{"formula": "perovskite CoF3Rb", "case": "evaluated at temperature T = 300 K", "xc": "r²SCAN+U", "frequency ω at which the normalized cumulative κ_L reaches 50% [cm^-1]": 87, "frequency ω at which the normalized cumulative κ_L reaches 90% [cm^-1]": 280}
{"formula": "OZn", "sg": "R3m", "xc": "r²SCAN", "remark": "signs depend on the cell's orientation", "piezoelectric stress coefficient e15 [C/m2]": -0.50, "piezoelectric stress coefficient e22 [C/m2]": 0.24, "piezoelectric stress coefficient e31 [C/m2]": -0.59, "piezoelectric stress coefficient e33 [C/m2]": 1.17}